Simulation summary

At the WC level, Cu2Al (I4/mmm, tetragonal) shows a mean density of states in a window of roughly ±0.2 eV centred on E_F of 0.235 states/eV per atom and an avg. Fermi velocity v_F of 10.41 10⁵ m/s.